ordered In$_{0.5}$Ga$_{0.5}$P$_{0.5}$As$_{0.5}$ (R3m), -0.75% uniaxial strain along [0001]; DFT-r2SCAN; lowest zone-center optical phonon frequency (negative if imaginary) 61.28 cm⁻¹